Computed values

At the r2SCAN+rVV10 level, trigonal Pb5SnS5Te (P3m1) (remark: without LO-TO splitting) shows a highest optical phonon frequency at Γ of 245 cm-1.
At the BEEF-vdW level, tetragonal In2GaAlP4 (P-4m2) (remark: without LO-TO splitting) shows a highest optical phonon frequency at Γ of 417 cm-1.
At the PET-OMAD-S+D3(BJ) (machine-learned potential) level, tetragonal Zn2Be3Te5 (I-4m2) (remark: without LO-TO splitting) shows a highest optical phonon frequency at Γ of 519 cm-1.
At the r2SCAN meta-GGA level, monoclinic GaAlS3 (Cc) (+1.5% uniaxial deformation along [001], cell otherwise fixed) (remark: without LO-TO splitting) shows a highest optical phonon frequency at Γ of 500 cm-1.
At the DFT (PBEsol) level, hexagonal Ta4GaAlC2 (P-6m2) (remark: without LO-TO splitting) shows a highest optical phonon frequency at Γ of 684 cm-1.
According to HSE06 hybrid DFT, Nb2Hf2GeSi (P4mm) (remark: without LO-TO splitting) has a highest optical phonon frequency at Γ of 380 cm-1.
At the DFT (PBEsol) level, cubic ZnPdNiIn (F-43m) (remark: without LO-TO splitting) shows a highest optical phonon frequency at Γ of 192 cm-1.
According to DFT (PBEsol), huanzalaite (MgWO4) (remark: without LO-TO splitting) has a highest optical phonon frequency at Γ of 902 cm-1. Experimentally, it has a highest zone-centre phonon of 916.8 cm⁻¹ (wolframite, 298 K, highest Raman-active mode, Ag; infrared modes not listed, Raman spectroscopy).
At the MACE-MPA-0 (machine-learned potential) level, monoclinic In2CuGa3O6 (C2/m) (+3% biaxial strain parallel to (001), zero out-of-plane strain) (remark: without LO-TO splitting) shows a highest optical phonon frequency at Γ of 546 cm-1.
At the DFT (PBEsol) level, orthorhombic AlNbO4 (Cmmm) (remark: without LO-TO splitting) shows a highest optical phonon frequency at Γ of 819 cm-1.
At the DFT (PBEsol) level, hexagonal ZrGa2 (P6/mmm) (+1.5% [0001]/[11-20] shear strain) (remark: without LO-TO splitting) shows a highest optical phonon frequency at Γ of 300 cm-1.
According to r2SCAN meta-GGA, Li3YSc2S3Te3 (P31m) (+0.8% biaxial strain in the (10-10) plane) (remark: without LO-TO splitting) has a highest optical phonon frequency at Γ of 374 cm-1.